First-principles data

formula, space group, theory, remark, result
Y8C2BiAs3, "Amm2, #38", r²SCAN, -, density 5.742 g/cm³; mean distance to the nearest neighbour 2.573 Å; lattice constant a 6.686 Å; lattice constant b 6.683 Å; lattice constant c 15.13 Å; mean distance from the As site to its 9 nearest neighbours 3.217 Å
CoGa2, "Fddd, #70", GGA-PBEsol, doubtful: two programs disagree under PBEsol, density of states within about 0.4 eV of the Fermi level 0.712 states/eV per atom